When Zr₅Ni₂Sb (space group I4/mcm) is calculated with r2SCAN, the bulk modulus is 112 GPa.